Calculated properties

HSE12 gives the (11-20) surface of K4ZnSb2 (R-3m) (14.8 Å film) (remark: doubtful: it includes the strain energy of another functional's geometry) a surface formation energy of 0.26 J/m2. mBEEF predicts that ordered Ba0.5Sr0.5O2 (Pmmm) (remark: doubtful: it includes the strain energy of another functional's geometry) has a mixing energy relative to SrO2 and BaO2 in the Immm structure of 29.44 meV per atom. SG4 gives AgSn2As3 (silver tin arsenide) (Cc) (remark: doubtful: it includes the strain energy of another functional's geometry) a ΔE_f of 0.04 eV/atom. SOGGA11 predicts that a neutral missing chromium atom in intermetallic TiCrCo2 (P4/mmm) (supercell size: 32 atoms) has a DOS near E_F (about ±0.4 eV) of 0.934 states/eV per atom, a spin polarization near the Fermi level of 51.51 %, a total spin moment m_s of the cell of 26.59 μB and a largest single-site spin moment (m_max) of 2.084 μB.